DFT results

According to HISS, a nitrogen-on-oxygen substitution in monoclinic HfO2 [P21/c, monoclinic] (at the O site with 3 Hf neighbors (average distance 2.08 Å), spin moment 1 μB in the 0 charge state and 0 μB in the -1 charge state, with the -1 charge state in a metastable structure) (remark: one charge is never the lowest (negative U); such values missed their lab check) has an emission bandwidth at 0 K for electron capture by a center of charge 0 of 0.54 eV.